| Compound | Symmetry | Theory | Calculated band gap [eV] |
|---|---|---|---|
| As4 Sn3 | P4̄3m | mBEEF | 0.7 |